Computed values

non-crystalline In-Ga oxide of metal composition In:Ga = 1:1, O atom (bonded to 1 In and 2 Ga; 2.49 Å from the defect) at an O vacancy holding one H (charge -1; as H on metal; the missing O was bonded to 1 In and 3 Ga; nearest metals In at 1.5 Å, Ga at 1.7 Å, Ga at 2.1 Å, Ga at 2.7 Å and Ga at 3.0 Å)
functional: HSE06 on r2SCAN geometries
remark: such values missed their lab check; a learned potential made the glass; metals trap two of the electrons, and in HSE06 such forms are almost never as stable as charge +1; includes a lasting rearrangement of the glass
quadrupole coupling C_Q of ¹⁷O: 6.61 MHz

amorphous 1:3:6 indium-gallium-zinc oxide, O atom (bonded to 2 Ga and 1 Zn at 1.89 to 1.94 Å), melt-quench model no. 6, without defects
functional: r2SCAN with semicore states
remark: such values missed their lab check; a learned potential made the glass
quadrupole coupling C_Q of ¹⁷O: 5.49 MHz

amorphous 1:3:2 indium-gallium-zinc oxide, O atom (bonded to 2 Ga and 1 Zn; 3.91 Å from the defect) at an O vacancy with one H 3.9 Å away (charge -1; as H on metal; the missing O was bonded to 1 Ga and 3 Zn; the metals nearest to the vacant site are Ga at 1.6 Å, Zn at 1.6 Å, Ga at 2.0 Å, Ga at 3.2 Å and Ga at 3.3 Å)
functional: r²SCAN
remark: such values missed their lab check; a learned potential made the glass; it may ionize in a larger cell; metals trap two of the electrons, and in HSE06 such forms are almost never as stable as charge +1
quadrupole coupling C_Q of ¹⁷O: 5.95 MHz
field-gradient asymmetry η: 0.81

amorphous 5:1:6 indium-gallium-zinc oxide, O atom (bonded to 3 In and 1 Zn at 2.12 to 2.20 Å), melt-quench model no. 5, without defects
functional: r2SCAN with semicore states
remark: such values missed their lab check; a learned potential made the glass
quadrupole coupling C_Q of ¹⁷O: 4.09 MHz

amorphous 4:1:1 indium-gallium-zinc oxide, O atom (bonded to 2 In and 2 Ga; 2.88 Å from the defect) at interstitial H (charge -1; as a hydroxyl; nearest metals Zn at 2.4 Å, In at 2.7 Å, In at 3.1 Å, Ga at 3.1 Å and Ga at 3.2 Å)
functional: r²SCAN
remark: such values missed their lab check; a learned potential made the glass; it may ionize in a larger cell; metals trap two of the electrons, and in HSE06 such forms are almost never as stable as charge +1; includes a lasting rearrangement of the glass
quadrupole coupling C_Q of ¹⁷O: -3.50 MHz
field-gradient asymmetry η: 0.51

non-crystalline Ga-Zn oxide of metal composition Ga:Zn = 1:2, O atom (bonded to 3 Zn; 3.07 Å from the defect) at an O vacancy (charge 0; the missing O was bonded to 1 Ga and 3 Zn; nearest metals Zn at 1.7 Å, Zn at 1.8 Å, Zn at 1.9 Å, Ga at 3.0 Å and Zn at 3.2 Å)
functional: r²SCAN
remark: such values missed their lab check; a learned potential made the glass; includes a lasting rearrangement of the glass
quadrupole coupling C_Q of ¹⁷O: 4.43 MHz
field-gradient asymmetry η: 0.81

non-crystalline In-Ga oxide of metal composition In:Ga = 1:2, O atom (bonded to 3 In and 1 Ga at 1.86 to 2.39 Å), melt-quench model no. 4, without defects
functional: r2SCAN with semicore states
remark: such values missed their lab check; a learned potential made the glass
quadrupole coupling C_Q of ¹⁷O: 2.98 MHz

amorphous 2:3:1 indium-gallium-zinc oxide, O atom (bonded to 2 In and 2 Zn; 3.28 Å from the defect) at an O vacancy with one H 2.9 Å away (charge -1; as H on metal; the missing O was bonded to 1 In and 2 Ga; the metals nearest to the vacant site are Ga at 1.4 Å, Ga at 1.6 Å, In at 2.2 Å, Ga at 2.8 Å and Ga at 3.5 Å)
functional: r²SCAN
remark: such values missed their lab check; a learned potential made the glass; metals trap two of the electrons, and in HSE06 such forms are almost never as stable as charge +1
quadrupole coupling C_Q of ¹⁷O: 2.61 MHz
field-gradient asymmetry η: 0.69

amorphous In-Zn oxide (In:Zn = 1:2), O atom (bonded to 3 In and 1 Zn at 2.07 to 2.33 Å), defect-free, quenched sample 7
functional: r2SCAN with semicore states
remark: such values missed their lab check; a learned potential made the glass
quadrupole coupling C_Q of ¹⁷O: -1.49 MHz

amorphous 3:2:1 indium-gallium-zinc oxide, O atom (bonded to 3 In at 2.05 to 2.12 Å), melt-quench model no. 4, without defects
functional: r2SCAN with semicore states
remark: such values missed their lab check; a learned potential made the glass
quadrupole coupling C_Q of ¹⁷O: 5.37 MHz

amorphous 1:1:2 indium-gallium-zinc oxide, O atom (bonded to 2 In and 2 Zn; 3.62 Å from the defect) at interstitial H (charge +1; as a hydroxyl; nearest metals Zn at 2.4 Å, In at 2.6 Å, In at 2.7 Å, Zn at 2.9 Å and Zn at 3.0 Å)
functional: LAK on r2SCAN geometries
remark: such values missed their lab check; a learned potential made the glass
quadrupole coupling C_Q of ¹⁷O: 1.45 MHz

non-crystalline In-Zn oxide of metal composition In:Zn = 1:5, O atom (bonded to 3 In and 1 Zn; 3.87 Å from the defect) at an O vacancy holding two H (charge +2; as one H on metal and a hydroxyl; the missing O was bonded to 2 In and 2 Zn; nearest metals Zn at 1.9 Å, Zn at 1.9 Å, In at 2.6 Å, In at 2.9 Å and Zn at 3.3 Å)
functional: HSE06 on r2SCAN geometries
remark: such values missed their lab check; a learned potential made the glass
quadrupole coupling C_Q of ¹⁷O: -2.59 MHz

amorphous 1:4:1 indium-gallium-zinc oxide, O atom (bonded to 2 In and 2 Ga at 1.94 to 2.31 Å), melt-quench model no. 7, without defects
functional: r2SCAN with semicore states
remark: such values missed their lab check; a learned potential made the glass
quadrupole coupling C_Q of ¹⁷O: 1.36 MHz

non-crystalline Ga-Zn oxide of metal composition Ga:Zn = 1:5, O atom (bonded to 1 Ga and 3 Zn at 1.88 to 2.15 Å), melt-quench model no. 7, without defects
functional: r2SCAN with semicore states
remark: such values missed their lab check; a learned potential made the glass
quadrupole coupling C_Q of ¹⁷O: -2.02 MHz

amorphous 2:1:3 indium-gallium-zinc oxide, O atom (bonded to 2 In, 1 Ga and 1 Zn; 2.75 Å from the defect) at interstitial H (charge -1; as H on metal; nearest metals In at 1.9 Å, In at 2.5 Å, In at 2.5 Å, Zn at 2.5 Å and Ga at 2.7 Å)
functional: r²SCAN
remark: such values missed their lab check; a learned potential made the glass; usually not the lowest form at this charge
quadrupole coupling C_Q of ¹⁷O: 2.26 MHz
field-gradient asymmetry η: 0.80

amorphous In-Ga oxide (In:Ga = 1:5), O atom (bonded to 3 Ga; to 2 Ga without the defect; 3.55 Å from the defect) at an O vacancy (charge +2; the missing O was bonded to 3 Ga; nearest metals Ga at 1.4 Å, Ga at 2.2 Å, Ga at 2.4 Å, Ga at 3.4 Å and Ga at 3.5 Å)
functional: r²SCAN
remark: such values missed their lab check; a learned potential made the glass; the structure isn't a minimum in HSE06; includes a lasting rearrangement of the glass
quadrupole coupling C_Q of ¹⁷O: 4.92 MHz
field-gradient asymmetry η: 0.49

amorphous 1:1:4 indium-gallium-zinc oxide, O atom (bonded to 1 In and 2 Zn; to 1 In and 3 Zn without the defect; 1.87 Å from the defect) at an O vacancy (charge +2; the missing O was bonded to 1 In and 3 Zn; nearest metals Zn at 1.8 Å, Zn at 2.0 Å, Zn at 2.2 Å, In at 2.4 Å and Ga at 3.5 Å)
functional: HSE06 on r2SCAN geometries
remark: such values missed their lab check; a learned potential made the glass
quadrupole coupling C_Q of ¹⁷O: 5.78 MHz

non-crystalline Ga-Zn oxide of metal composition Ga:Zn = 2:1, O atom (bonded to 3 Ga; 3.93 Å from the defect) at an O vacancy (charge +2; the missing O was bonded to 3 Ga; nearest metals Ga at 2.1 Å, Ga at 2.1 Å, Ga at 2.6 Å, Ga at 2.8 Å and Zn at 2.9 Å)
functional: LAK on r2SCAN geometries
remark: such values missed their lab check; a learned potential made the glass
quadrupole coupling C_Q of ¹⁷O: 4.95 MHz

non-crystalline In-Zn oxide of metal composition In:Zn = 1:3, O atom (bonded to 2 In and 1 Zn; 3.46 Å from the defect) at interstitial H (charge -1; as a hydroxyl; nearest metals In at 2.5 Å, Zn at 2.5 Å, Zn at 2.6 Å, Zn at 2.6 Å and Zn at 2.7 Å)
functional: LAK on r2SCAN geometries
remark: such values missed their lab check; a learned potential made the glass; it may ionize in a larger cell; metals trap two of the electrons, and in HSE06 such forms are almost never as stable as charge +1; includes a lasting rearrangement of the glass
quadrupole coupling C_Q of ¹⁷O: 4.30 MHz

amorphous 10:1:1 indium-gallium-zinc oxide, O atom (bonded to 2 In and 1 Zn; 3.41 Å from the defect) at interstitial H (charge -1; as H on metal; nearest metals In at 1.8 Å, In at 2.6 Å, In at 2.9 Å, In at 3.0 Å and In at 3.1 Å)
functional: HSE06 on r2SCAN geometries
remark: such values missed their lab check; a learned potential made the glass; the structure isn't a minimum in HSE06; usually not the lowest form at this charge
quadrupole coupling C_Q of ¹⁷O: -3.36 MHz

amorphous 3:1:1 indium-gallium-zinc oxide, O atom (bonded to 2 In and 2 Zn; 3.31 Å from the defect) at an O vacancy (charge +2; the missing O was bonded to 3 In and 1 Zn; nearest metals In at 2.5 Å, In at 2.6 Å, Zn at 2.7 Å, In at 2.9 Å and In at 3.4 Å)
functional: HSE06 on r2SCAN geometries
remark: such values missed their lab check; a learned potential made the glass; the sign means little, as η is near 1
quadrupole coupling C_Q of ¹⁷O: -2.12 MHz

amorphous 3:1:2 indium-gallium-zinc oxide, O atom (bonded to 2 In and 2 Zn; 3.84 Å from the defect) at interstitial H (charge +1; as a hydroxyl; nearest metals In at 2.5 Å, Ga at 2.5 Å, In at 2.6 Å, In at 2.7 Å and Zn at 2.8 Å)
functional: LAK on r2SCAN geometries
remark: such values missed their lab check; a learned potential made the glass
quadrupole coupling C_Q of ¹⁷O: -2.20 MHz

amorphous Ga-Zn oxide (Ga:Zn = 5:1), O atom (bonded to 3 Ga at 1.83 to 1.88 Å), defect-free, quenched sample 7
functional: LAK on r2SCAN geometries
remark: such values missed their lab check; a learned potential made the glass
quadrupole coupling C_Q of ¹⁷O: 5.42 MHz

non-crystalline Ga-Zn oxide of metal composition Ga:Zn = 1:1, O atom (bonded to 1 Ga and 2 Zn; 3.76 Å from the defect) at an O vacancy (charge 0; the missing O was bonded to 1 Ga and 3 Zn; nearest metals Zn at 1.4 Å, Zn at 1.8 Å, Zn at 2.1 Å, Ga at 2.2 Å and Ga at 3.5 Å)
functional: HSE06 on r2SCAN geometries
remark: such values missed their lab check; a learned potential made the glass
quadrupole coupling C_Q of ¹⁷O: 5.25 MHz

amorphous 2:1:2 indium-gallium-zinc oxide, O atom (bonded to 4 Zn at 1.92 to 1.98 Å), melt-quench model no. 6, without defects
functional: r2SCAN with semicore states
remark: such values missed their lab check; a learned potential made the glass
quadrupole coupling C_Q of ¹⁷O: -1.45 MHz

amorphous InGaZnO4 of low density (4.75 g/cm³), O atom (bonded to 1 Ga and 3 Zn; to 1 Ga and 2 Zn without the defect; 3.58 Å from the defect) at interstitial H (charge -1; as a hydroxyl; nearest metals Zn at 2.6 Å, Zn at 2.7 Å, In at 3.0 Å, Ga at 3.5 Å and In at 3.8 Å)
functional: LAK on r2SCAN geometries
remark: such values missed their lab check; a learned potential made the glass; the structure isn't a minimum in HSE06; metals trap two of the electrons, and in HSE06 such forms are almost never as stable as charge +1; includes a lasting rearrangement of the glass
quadrupole coupling C_Q of ¹⁷O: -3.17 MHz

non-crystalline In-Zn oxide of metal composition In:Zn = 2:1, O atom (neighbours In at 2.10 Å (which has 5 O), In at 2.12 Å (4 O), Zn at 2.18 Å (4 O), In at 2.27 Å (5 O); 2.89 Å from the defect) at an O vacancy (charge 0; the missing O was bonded to 3 In and 1 Zn; nearest metals In at 1.2 Å, In at 2.2 Å, In at 2.4 Å, Zn at 2.6 Å and In at 3.6 Å)
functional: LAK on r2SCAN geometries
remark: such values missed their lab check; a learned potential made the glass; it may ionize in a larger cell
quadrupole coupling C_Q of ¹⁷O: 1.67 MHz
field-gradient asymmetry η: 0.64

amorphous form of Ga2O3, O atom (bonded to 3 Ga; 3.75 Å from the defect) at interstitial H (charge -1; as H on metal; nearest metals Ga at 1.6 Å, Ga at 2.3 Å, Ga at 3.0 Å, Ga at 3.1 Å and Ga at 3.2 Å)
functional: r²SCAN
remark: such values missed their lab check; a learned potential made the glass; usually not the lowest form at this charge
quadrupole coupling C_Q of ¹⁷O: 5.11 MHz
field-gradient asymmetry η: 0.31

amorphous In-Zn oxide (In:Zn = 5:1), O atom (bonded to 3 In and 1 Zn at 1.97 to 2.36 Å), defect-free, quenched sample 6
functional: r2SCAN with semicore states
remark: such values missed their lab check; a learned potential made the glass
quadrupole coupling C_Q of ¹⁷O: 4.19 MHz

amorphous 1:2:1 indium-gallium-zinc oxide, O atom (bonded to 1 Ga and 2 Zn at 1.80 to 1.93 Å), melt-quench model no. 6, without defects
functional: r2SCAN with semicore states
remark: such values missed their lab check; a learned potential made the glass
quadrupole coupling C_Q of ¹⁷O: 5.15 MHz

amorphous In-Ga oxide (In:Ga = 2:1), O atom (bonded to 2 In and 1 Ga; 3.03 Å from the defect) at interstitial H (charge +1; as a hydroxyl; nearest metals Ga at 2.4 Å, In at 2.6 Å, Ga at 2.8 Å, Ga at 2.9 Å and In at 3.0 Å)
functional: LAK on r2SCAN geometries
remark: such values missed their lab check; a learned potential made the glass
quadrupole coupling C_Q of ¹⁷O: 4.91 MHz

non-crystalline In-Ga oxide of metal composition In:Ga = 3:1, O atom (bonded to 4 In; 2.60 Å from the defect) at interstitial H (charge -1; as H on metal; nearest metals In at 1.9 Å, In at 1.9 Å, In at 2.4 Å, In at 3.1 Å and In at 3.2 Å)
functional: HSE06 on r2SCAN geometries
remark: such values missed their lab check; a learned potential made the glass; usually not the lowest form at this charge
quadrupole coupling C_Q of ¹⁷O: -2.46 MHz